DFT results

gaseous Sr(allyl)2, name: bis(allyl)strontium by ωB97X-D3(BJ) → Sr Hirshfeld charge 0.75 e, Hirshfeld charge on each allyl ligand -0.37 e
gaseous SrMe⁻, singlet, anion of: methylstrontium by ωB97X-D3(BJ) → Sr Hirshfeld charge -0.42 e, Hirshfeld fragment charge of the CH3 ligand -0.58 e
gaseous Sr(O2CH), name: (formato)strontium by ωB97X-D3(BJ) → Sr Hirshfeld charge 0.49 e, Hirshfeld charge on the formato ligand -0.49 e, Hirshfeld ρs(Sr) 0.97, Hirshfeld spin population on the formato ligand 0.03
gaseous SrH⁻, singlet, anion of: strontium monohydride by ωB97X-D3(BJ) → Sr Hirshfeld charge -0.59 e, H Hirshfeld charge -0.41 e
gaseous SrH⁺, singlet, cation of: strontium monohydride by ωB97X-D3(BJ) → Sr Hirshfeld charge 1.29 e, H Hirshfeld charge -0.29 e
gaseous Sr(O2CH)⁺, singlet, cation of: (formato)strontium by ωB97X-D3(BJ) → Sr Hirshfeld charge 1.36 e, Hirshfeld charge on the formato ligand -0.36 e
gaseous SrI2⁺, doublet, rearranged, cation of: strontium diiodide by ωB97X-D3(BJ) → Sr Hirshfeld charge 1.07 e, partial charge per I atom (Hirshfeld) -0.04 e, Hirshfeld ρs(Sr) 0.01, integrated spin density on each I atom (Hirshfeld partitioning) 0.49
gaseous Sr(allyl)2⁺, doublet, cation of: bis(allyl)strontium by ωB97X-D3(BJ) → Sr Hirshfeld charge 0.93 e, least positive Hirshfeld charge on one allyl ligand -0.24 e, most positive Hirshfeld charge on one allyl ligand 0.31 e, Hirshfeld ρs(Sr) 0.07, lowest Hirshfeld spin population on one allyl ligand 0.00, highest Hirshfeld spin population on one allyl ligand 0.93
gaseous SrF, name: strontium monofluoride by ωB97X-D3(BJ) → Sr Hirshfeld charge 0.50 e, F Hirshfeld charge -0.50 e, Hirshfeld ρs(Sr) 0.99, Hirshfeld ρs(F) 0.01